{"compound": "Sn5Ge2Si3", "space_group": "R3m", "method": "PET-MAD-S 1.6 (machine-learned potential)", "formation energy [eV/atom]": 0.12}
{"compound": "fcc indium", "method": "PBE", "mass per unit volume [g/cm3]": 7.043, "mean nearest-neighbour distance [angstrom]": 3.370, "cell parameter a [angstrom]": 4.766, "closest interatomic contact involving indium [angstrom]": 3.370, "measured": "In (face-centred tetragonal, I4/mmm): density 7.3 g/cm³ (293.2 K)"}
{"compound": "trigonal ZnMgSSe", "space_group": "P3m1, no. 156", "system": "+2.4% biaxial strain in (0001), no Poisson relaxation", "method": "PBEsol", "remark": "without LO-TO splitting", "highest-frequency Γ mode without LO–TO splitting [cm-1]": 322}
{"compound": "8H-silicon carbide", "system": "(10-10)-plane biaxial strain: -0.8%", "method": "PBEsol", "cell length c [angstrom]": 19.97, "mass per unit volume [g/cm3]": 3.265, "mean nearest-neighbour distance [angstrom]": 1.876, "shortest bond length from C to its first coordination sphere [angstrom]": 1.875, "first-shell C bond distance (max.) [angstrom]": 1.884, "strain perpendicular to the (10-10) plane [%]": 0.288, "measured": "unstrained SiC (8H, P63mc): a = 3.079, c = 20.147 Å (300 K); unstrained SiC (α, P63mc): density 3220 kg/m³ (298 K)"}
{"compound": "hexagonal VWAs2Cl2", "space_group": "P-6m2, no. 187", "system": "P = 2 GPa", "method": "PBE", "electronic density of states near the Fermi level (within about 0.2 eV) [states/eV per atom]": 0.597}
{"compound": "rhombohedral AlBi3O6", "space_group": "R3, no. 146", "method": "r2SCAN", "remark": "doubtful", "direction-averaged hole mass m_h (harmonic mean) [m_0]": 1.754}
{"compound": "hexagonal titanium arsenide", "space_group": "P63/mmc, no. 194", "system": "sheared by +3% between the [1-100] and [11-20] axes", "method": "PBE", "electronic density of states near the Fermi level (within about 0.2 eV) [states/eV per atom]": 0.432}
{"compound": "SnO", "system": "sheet, +1.5% uniaxial strain along a shortest lattice vector", "method": "LDA (VWN)", "effective mass of electrons [m_0]": 0.92}
{"compound": "tetragonal Li2ClF", "space_group": "P4/mmm, no. 123", "system": "+3% uniaxial strain parallel to [100]", "method": "PBE+D3(BJ)", "direction-averaged optical dielectric constant": 2.511, "mean long-wavelength refractive index": 1.585}
{"compound": "bcc rubidium", "method": "PBEsol", "electronic density of states near the Fermi level (within about 0.2 eV) [states/eV per atom]": 0.896, "average Fermi velocity [10⁵ m/s]": 7.298}
{"compound": "rock-salt strontium selenide", "method": "PBE", "mass per unit volume [g/cm3]": 4.420, "mean nearest-neighbour distance [angstrom]": 3.151, "cell parameter a [angstrom]": 6.303, "average distance from the Se site to its 6 nearest neighbors [angstrom]": 3.151, "measured": "density 4.54 g/cm³, a = 6.23 Å (cF8)"}
{"compound": "rhombohedral ordered In0.5Al1.5O3", "space_group": "R3, no. 146", "method": "PBE", "calculated minimum vertical band gap [eV]": 3.580}